First-principles data

1. monoclinic Li<sub>4</sub>O<sub>5</sub>Se (space group C2/c, No. 15), (001)-oriented surface, 15.5 Å thin film: HSE12s (remark: doubtful: it includes the strain energy of another functional's geometry) surface energy per unit area 0.63 J/m²